DFT results

Co in place of an interfacial Al atom in the Al3Sc(111)/Ru(0001) coincidence cell, interfacial solute density of one atom per 0.87 nm², 3:13 surface cells in coincidence at 16.1°, ruthenium layer strained by 2.7% and 2.7% by DFT (PBEsol) (remark: not checked against measurements; an idealized interface, with no sites tried inside the Ru) -> min E_seg vs. substitutional solute in bulk Al3Sc (E_seg < 0: segregation favored) 0.13 eV
tetragonal moly disilicide (I4/mmm, tetragonal), cleavage through a sheet of F on Si sites in the (001) plane, C11b-type structure, F coverage 2.44 nm⁻² (1 per 4 in-plane primitive cells), neutral supercell, cut across a 1.33 Å interplanar gap, both faces Si-terminated by r2SCAN meta-GGA -> cohesive stress at a rigid separation of 2.2 Å 3.97 GPa